formula, space group, functional, mean electron effective mass [electron masses]
rhombohedral Cd3Mg2SeTe4, #160, PBEsol, 0.09